DFT results

With LAK, we obtain for InH$_2$F (P4/mmm) (+1.5% strain along [001], no Poisson relaxation) a DOS within ~0.2 eV of E$_F$ of 0.049 states/eV per atom.
Calculations on FeCoPdAu (Pmmm) (+3% shear strain between [001] and [100]) with DFT (PBEsol) yield a DOS within ~0.2 eV of E$_F$ of 0.860 states/eV per atom, an average v$_F$ of 3.125 10⁵ m/s, a spin polarization near E$_F$ of -68.75 %, a largest single-site spin moment (m$_{max}$) of 3.006 μB, a strain energy per atom of 4.775 meV per atom and a shear stress of 3.855 GPa.